Calculated properties

| Formula | Symmetry | Case | Theory | Remark | Result |
|---|---|---|---|---|---|
| Ti2S3Se | - | sheet | GGA-PBEsol | - | density of states N(E) averaged over approximately E_F ± 0.2 eV 0.239 states/eV per atom |
| NbSeTe | P-6m2 | +2.25% shear strain between [11-20] and [0001] | r2SCAN+rVV10 | - | density of states N(E) averaged over approximately E_F ± 0.2 eV 1.015 states/eV per atom |
| Ti3S2Se4 | P-3m1 | - | r2SCAN+D3(BJ)+SOC | - | density of states N(E) averaged over approximately E_F ± 0.2 eV 0.222 states/eV per atom |
| orthorhombic AsBrSn2 | Amm2, No. 38 | at 1.5 GPa | r2SCAN+rVV10 | doubtful | density of states N(E) averaged over approximately E_F ± 0.2 eV 0.116 states/eV per atom |
| trigonal Co2NiSi6 | P-3m1, No. 164 | at 8 GPa | GGA-PBEsol | - | density of states N(E) averaged over approximately E_F ± 0.2 eV 0.210 states/eV per atom |
| Mn6IrNiN2 | P4/mmm | at 2.5 GPa | r²SCAN | - | density of states N(E) averaged over approximately E_F ± 0.2 eV 1.167 states/eV per atom |
| hexagonal niobium(III) nitride (NbN) | P63mc, No. 186 | - | LDA | - | density of states N(E) averaged over approximately E_F ± 0.2 eV 0.299 states/eV per atom; Fermi-surface average of v_F 3.239 10⁵ m/s |
| Cu2NBr | P-4m2 | - | GGA-PBEsol | - | density of states N(E) averaged over approximately E_F ± 0.2 eV 0.570 states/eV per atom; Fermi-surface average of v_F 4.621 10⁵ m/s |
| hexagonal yttrium disilicide | - | - | GGA-PBE | - | density of states N(E) averaged over approximately E_F ± 0.2 eV 0.615 states/eV per atom |
| PbCuTe2 | P4/mmm | - | GGA-PBEsol | - | density of states N(E) averaged over approximately E_F ± 0.2 eV 0.615 states/eV per atom |
| hexagonal AsNi2Sb | P-6m2, No. 187 | uniaxial strain ∥ [11-20]: +1.5% | GGA-PBEsol | - | density of states N(E) averaged over approximately E_F ± 0.2 eV 0.546 states/eV per atom; Fermi-surface average of v_F 5.679 10⁵ m/s; strain energy E_s 1.458 meV atom⁻¹; uniaxial stress (+ tensile, − compressive) 1.892 GPa |
| rhombohedral C3Ge2 | R-3m, No. 166 | - | r²SCAN | - | density of states N(E) averaged over approximately E_F ± 0.2 eV 0.156 states/eV per atom |
| tetragonal Cr2Tl | I4/mmm, No. 139 | uniaxial strain ∥ [001]: +1.5% | r²SCAN | - | density of states N(E) averaged over approximately E_F ± 0.2 eV 0.779 states/eV per atom; Fermi-surface average of v_F 3.540 10⁵ m/s |
| hexagonal Cu2MgO4Zr | P-6m2, No. 187 | - | GGA-PBE | doubtful | density of states N(E) averaged over approximately E_F ± 0.2 eV 0.480 states/eV per atom |
| rocksalt lutetium(III) nitride | - | - | GGA-PBEsol | - | density of states N(E) averaged over approximately E_F ± 0.2 eV 0.045 states/eV per atom |
| orthorhombic Co2NiPt | Cmmm, No. 65 | - | PW91 | - | density of states N(E) averaged over approximately E_F ± 0.2 eV 1.066 states/eV per atom; Fermi-surface average of v_F 3.290 10⁵ m/s; DOS spin polarization near E_F -66.86 %; maximum site-projected spin moment 1.731 μ_B |